{"compound": "Sc2PtP", "space_group": "Amm2", "method": "r2SCAN meta-GGA", "wavelength (dip in reflectance) [nm]": 740, "reflectance (dip in reflectance) [%]": 40}
{"compound": "Y₄MnOSe₆", "space_group": "P6₃mc", "method": "r2SCAN meta-GGA", "mean Bader basin volume (Y) [Å³]": 14.7, "mean Bader basin volume (Mn) [Å³]": 12.2, "mean Bader basin volume (O) [Å³]": 13.8, "mean Bader basin volume (Se) [Å³]": 29.5}